First-principles data

Compound & Symmetry & Method & Re(ε) at 633 nm & Absorptive part ε$_2$ of the complex permittivity for 633 nm light \\
\hline
MnRuSi2 & Pmma & DFT-r2SCAN & 6.5 & 14 \\
Sc-Rh-Ga compound ScRh$_3$Ga$_2$ & Cmmm & DFT-r2SCAN & 5.4 & 17 \\
Ag5Ga4 & Immm & DFT-r2SCAN & -27 & 20 \\
Ca-Pd-Al compound Ca$_3$Pd$_4$Al$_7$ & C2/m & DFT-r2SCAN & -12 & 18 \\
Ag$_2$Sb$_3$S$_6$ & C2/m & DFT-r2SCAN & 16 & 7.8 \\
C15 LaRh2 & Fd-3m & DFT-r2SCAN & -11 & 25 \\
Ni-Ir-Zn compound NiIr$_2$Zn$_3$ & Cmmm & DFT-r2SCAN & -1.9 & 18 \\
Fe-Rh compound Fe$_9$Rh$_7$ & Pm-3m & DFT-r2SCAN & 8.3 & 26 \\
YSbS & I4/mmm & DFT-r2SCAN & 1.7 & 5.5 \\
Y$_8$GeSe$_4$S$_3$ & R-3m & DFT-r2SCAN & -1.5 & 3.5 \\
tantalum aluminum boride (Ta$_5$Al$_3$B) & P6$_3$/mcm & DFT-r2SCAN & 7.0 & 26 \\
Ag-Zn-Al compound AgZn$_6$Al$_2$ & C2/m & DFT-r2SCAN & -5.1 & 44 \\
MnCrS4 & P2/m & r2SCAN+rVV10 & 6.8 & 9.0 \\
strontium iridium phosphide (Sr$_2$IrP) & P2$_1$/m & r2SCAN+rVV10 & 6.2 & 9.7 \\
La-Mg-Zn compound La$_6$Mg$_5$Zn & Cmmm & DFT-r2SCAN & -8.2 & 19 \\
Zn-Ga-Al compound ZnGa$_8$Al$_2$ & P4/mmm & DFT-r2SCAN & -58 & 19 \\
barium tin nitride (Ba$_7$Sn$_3$N$_2$) & Cmmm & DFT-r2SCAN & 6.0 & 12 \\
Ca-Pd-Sn compound CaPd$_5$Sn & P4/mmm & DFT-r2SCAN & -1.3 & 21 \\
ruthenium gallium boride (Ru$_2$GaB) & Cmcm & DFT-r2SCAN & 8.4 & 26 \\
Sr-Ag-In-Ga compound Sr$_2$Ag$_3$InGa$_4$ & P-4m2 & DFT-r2SCAN & -9.9 & 13 \\
Ti-Ta-In compound TiTaIn$_2$ & P4/mmm & DFT-r2SCAN & 2.4 & 18 \\
Pd3Cu2Zn & P4/mmm & DFT-r2SCAN & -9.1 & 19 \\
yttrium magnesium nitride (Y$_2$MgN) & P6$_3$/mmc & DFT-r2SCAN & -3.9 & 10 \\
Y-Pt-Cu-Ga compound YPtCuGa$_2$ & P4/nmm & DFT-r2SCAN & -9.2 & 13 \\
LaRh$_3$BP & Cmcm & DFT-r2SCAN & 6.4 & 18 \\
SrAg2AlSi & Imm2 & DFT-r2SCAN & 4.0 & 15 \\
Mn-Rh-Ga compound MnRh$_4$Ga$_3$ & Pmmm & DFT-r2SCAN & 3.7 & 18 \\
Ru3Rh5 & Pmm2 & DFT-r2SCAN & -18 & 46 \\
AuCu3-type TbTl$_3$ & - & DFT-r2SCAN & -19 & 20 \\
Ti-Mo compound TiMo$_7$ & P4/mmm & DFT-r2SCAN & -4.3 & 31 \\
Ca-Y-Sn compound Ca$_3$Y$_3$Sn$_4$ & Amm2 & DFT-r2SCAN & 6.5 & 17 \\
NaGeTeO$_5$ & C2/c & DFT-r2SCAN & 2.7 & 0.19 \\